DFT results

Na8 O12 Sn3 Ti1 (space group C2) by HSE06 (remark: doubtful: it includes the strain energy of another functional's geometry) → energy relative to the composition-weighted average of Na2TiO3 and Na2SnO3 in their C2/c forms 12.61 meV atom⁻¹